First-principles data

[PET-OMat-S (machine-learned potential)] CaLaZn2As2 [P-3m1, trigonal]: Voigt–Reuss–Hill shear modulus = 37.27 GPa, modulus of elasticity (Hill average) = 90.76 GPa, elastic stiffness coefficient c11 = 112.0 GPa, elastic stiffness coefficient c12 = 30.22 GPa, elastic stiffness coefficient c13 = 34.51 GPa, elastic stiffness coefficient c33 = 69.90 GPa
[MACE-MPA-0 (machine-learned potential)] Na2AgAsS4 [I-4]: Voigt–Reuss–Hill shear modulus = 9.58 GPa, modulus of elasticity (Hill average) = 25.65 GPa, elastic stiffness coefficient c11 = 47.28 GPa, elastic stiffness coefficient c12 = 21.10 GPa, elastic stiffness coefficient c13 = 18.71 GPa, elastic stiffness coefficient c33 = 31.92 GPa
[MACE-MPA-0 (machine-learned potential)] Ba3Zn3AsP2H3 [R3, rhombohedral]: Voigt–Reuss–Hill shear modulus = 32.15 GPa, modulus of elasticity (Hill average) = 79.67 GPa, elastic stiffness coefficient c11 = 104.1 GPa, elastic stiffness coefficient c12 = 40.49 GPa, elastic stiffness coefficient c13 = 27.03 GPa, elastic stiffness coefficient c33 = 72.01 GPa
[PET-OMat-S (machine-learned potential)] MgZnGe2As4 [I-4, tetragonal]: Voigt–Reuss–Hill shear modulus = 29.90 GPa, modulus of elasticity (Hill average) = 75.75 GPa, elastic stiffness coefficient c11 = 81.14 GPa, elastic stiffness coefficient c12 = 40.07 GPa, elastic stiffness coefficient c13 = 41.10 GPa, elastic stiffness coefficient c33 = 80.22 GPa
[PET-OMat-S (machine-learned potential)] RbNaLi2S2 [P4mm, tetragonal]: Voigt–Reuss–Hill shear modulus = 12.84 GPa, modulus of elasticity (Hill average) = 32.58 GPa, elastic stiffness coefficient c11 = 58.64 GPa, elastic stiffness coefficient c12 = 3.81 GPa, elastic stiffness coefficient c13 = 13.91 GPa, elastic stiffness coefficient c33 = 33.56 GPa
[SevenNet-0 (machine-learned potential)] Ti3Ir2Pd [P4/mmm, tetragonal]: Voigt–Reuss–Hill shear modulus = 38.63 GPa, modulus of elasticity (Hill average) = 108.3 GPa, elastic stiffness coefficient c11 = 206.1 GPa, elastic stiffness coefficient c12 = 154.3 GPa, elastic stiffness coefficient c13 = 171.9 GPa, elastic stiffness coefficient c33 = 277.4 GPa
[SevenNet-0 (machine-learned potential)] Hf3Ti3Mo2Ga4 [C2/m, monoclinic]: Voigt–Reuss–Hill shear modulus = 17.57 GPa, modulus of elasticity (Hill average) = 50.53 GPa, maximum zone-centre vibrational frequency of the computational cell = 216.9 cm-1, excess enthalpy over a mechanical mixture of Cmmm Ti3MoGa2 and Cmmm Hf3MoGa2 = 19.29 meV/atom, Poisson's ratio (Voigt–Reuss–Hill average) = 0.438, longitudinal wave speed c_L in a polycrystal = 4.159 km/s
[PET-MAD-S 1.6 (machine-learned potential)] MgSc3Pd2 [P4/mmm]: Voigt–Reuss–Hill shear modulus = 27.85 GPa, modulus of elasticity (Hill average) = 73.24 GPa, elastic stiffness coefficient c11 = 115.1 GPa, elastic stiffness coefficient c12 = 54.44 GPa, elastic stiffness coefficient c13 = 57.14 GPa, elastic stiffness coefficient c33 = 62.86 GPa
[PET-OMAD-S (machine-learned potential)] TiTaMoAl [F-43m]: Voigt–Reuss–Hill shear modulus = 44.94 GPa, modulus of elasticity (Hill average) = 124.0 GPa, elastic stiffness coefficient c11 = 197.8 GPa, elastic stiffness coefficient c12 = 157.3 GPa, elastic stiffness coefficient c44 = 75.98 GPa, Poisson's ratio (Voigt–Reuss–Hill average) = 0.379
[PET-OMat-S (machine-learned potential)] HfTaWMo [Cmm2, orthorhombic]: Voigt–Reuss–Hill shear modulus = 51.68 GPa, modulus of elasticity (Hill average) = 142.1 GPa, Poisson's ratio (Voigt–Reuss–Hill average) = 0.374, longitudinal wave speed c_L in a polycrystal = 4.139 km/s, S-wave velocity of the polycrystalline material = 1.855 km/s, elastic Debye temperature θ_D = 239.2 K
[SevenNet-l3i5 (machine-learned potential)] La3YSc4Sb4 [I4mm, tetragonal]: Voigt–Reuss–Hill shear modulus = 23.29 GPa, modulus of elasticity (Hill average) = 62.03 GPa, maximum zone-centre vibrational frequency of the computational cell = 213.1 cm-1, excess enthalpy over a mechanical mixture of P4/nmm YScSb and P4/nmm LaScSb = 8.986 meV/atom, Poisson's ratio (Voigt–Reuss–Hill average) = 0.332, longitudinal wave speed c_L in a polycrystal = 4.009 km/s
[SevenNet-l3i5 (machine-learned potential)] LiPbNO [R3m]: Voigt–Reuss–Hill shear modulus = 24.42 GPa, modulus of elasticity (Hill average) = 64.73 GPa, elastic stiffness coefficient c11 = 117.0 GPa, elastic stiffness coefficient c12 = 50.80 GPa, elastic stiffness coefficient c13 = 32.51 GPa, elastic stiffness coefficient c33 = 97.08 GPa
[GGA-PBEsol] MgSn2P2 [Cmc21, orthorhombic]: Voigt–Reuss–Hill shear modulus = 20.12 GPa, modulus of elasticity (Hill average) = 52.16 GPa, Poisson's ratio (Voigt–Reuss–Hill average) = 0.296, longitudinal wave speed c_L in a polycrystal = 3.925 km/s, S-wave velocity of the polycrystalline material = 2.112 km/s, elastic Debye temperature θ_D = 244.0 K
[PET-OMAD-S (machine-learned potential)] CuCNSe [R3m, rhombohedral]: Voigt–Reuss–Hill shear modulus = 14.17 GPa, modulus of elasticity (Hill average) = 38.54 GPa, elastic stiffness coefficient c11 = 51.42 GPa, elastic stiffness coefficient c12 = 28.79 GPa, elastic stiffness coefficient c13 = 31.48 GPa, elastic stiffness coefficient c33 = 181.7 GPa
[MACE-MPA-0 (machine-learned potential)] TiNbSi [I4mm, tetragonal]: Voigt–Reuss–Hill shear modulus = 63.48 GPa, modulus of elasticity (Hill average) = 166.9 GPa, Poisson's ratio (Voigt–Reuss–Hill average) = 0.315, longitudinal wave speed c_L in a polycrystal = 6.331 km/s, S-wave velocity of the polycrystalline material = 3.291 km/s, elastic Debye temperature θ_D = 435.6 K
[r²SCAN] Ba2RhTaO6 [Fm-3m]: Voigt–Reuss–Hill shear modulus = 101.6 GPa, modulus of elasticity (Hill average) = 256.0 GPa, elastic stiffness coefficient c11 = 346.7 GPa, elastic stiffness coefficient c12 = 93.62 GPa, elastic stiffness coefficient c44 = 87.65 GPa
[GGA-PBEsol] Hg2SnGeAs3P [P1, triclinic]: Voigt–Reuss–Hill shear modulus = 27.50 GPa, modulus of elasticity (Hill average) = 71.57 GPa, maximum zone-centre vibrational frequency of the computational cell = 333.0 cm-1, excess enthalpy over a mechanical mixture of I-4 Hg2SnGeP4 and I-4 Hg2SnGeAs4 = 1.507 meV/atom, Poisson's ratio (Voigt–Reuss–Hill average) = 0.301, longitudinal wave speed c_L in a polycrystal = 3.764 km/s
[SevenNet-0 (machine-learned potential)] CaPd2Pt2Ag [Imm2, orthorhombic]: Voigt–Reuss–Hill shear modulus = 41.65 GPa, modulus of elasticity (Hill average) = 112.9 GPa, Poisson's ratio (Voigt–Reuss–Hill average) = 0.356, longitudinal wave speed c_L in a polycrystal = 4.036 km/s, S-wave velocity of the polycrystalline material = 1.909 km/s, elastic Debye temperature θ_D = 243.2 K
[PET-MAD-S 1.6 (machine-learned potential)] GaVO4 [C2/m, monoclinic]: Voigt–Reuss–Hill shear modulus = 61.34 GPa, modulus of elasticity (Hill average) = 162.0 GPa, Poisson's ratio (Voigt–Reuss–Hill average) = 0.321, longitudinal wave speed c_L in a polycrystal = 7.186 km/s, S-wave velocity of the polycrystalline material = 3.692 km/s, elastic Debye temperature θ_D = 547.7 K
[PET-MAD-S 1.6 (machine-learned potential)] Ti6PdIn [Pm-3, cubic]: Voigt–Reuss–Hill shear modulus = 56.56 GPa, modulus of elasticity (Hill average) = 145.9 GPa, elastic stiffness coefficient c11 = 203.0 GPa, elastic stiffness coefficient c12 = 72.06 GPa, elastic stiffness coefficient c44 = 51.28 GPa, Poisson's ratio (Voigt–Reuss–Hill average) = 0.290
[SevenNet-0 (machine-learned potential)] Gd2YAg2Al [I4mm, tetragonal]: Voigt–Reuss–Hill shear modulus = 15.53 GPa, modulus of elasticity (Hill average) = 42.95 GPa, maximum zone-centre vibrational frequency of the computational cell = 205.7 cm-1, excess enthalpy over a mechanical mixture of P4/mmm Y3Ag2Al and P4/mmm Gd3Ag2Al = 1.454 meV/atom, Poisson's ratio (Voigt–Reuss–Hill average) = 0.383, longitudinal wave speed c_L in a polycrystal = 3.359 km/s
[GGA-PBEsol] HgSc2SeTe3 [P1, triclinic]: Voigt–Reuss–Hill shear modulus = 6.64 GPa, modulus of elasticity (Hill average) = 17.96 GPa, Poisson's ratio (Voigt–Reuss–Hill average) = 0.353, longitudinal wave speed c_L in a polycrystal = 2.333 km/s, S-wave velocity of the polycrystalline material = 1.111 km/s
[MACE-MPA-0 (machine-learned potential)] K3Ta2BiO9 [P-3m1, trigonal]: Voigt–Reuss–Hill shear modulus = 94.81 GPa, modulus of elasticity (Hill average) = 232.4 GPa, elastic stiffness coefficient c11 = 263.0 GPa, elastic stiffness coefficient c12 = 73.79 GPa, elastic stiffness coefficient c13 = 89.12 GPa, elastic stiffness coefficient c33 = 241.5 GPa
[PET-OMAD-S (machine-learned potential)] Ir2PdZn4 [I4/mmm, tetragonal]: Voigt–Reuss–Hill shear modulus = 73.42 GPa, modulus of elasticity (Hill average) = 191.6 GPa, elastic stiffness coefficient c11 = 209.5 GPa, elastic stiffness coefficient c12 = 134.9 GPa, elastic stiffness coefficient c13 = 136.3 GPa, elastic stiffness coefficient c33 = 242.1 GPa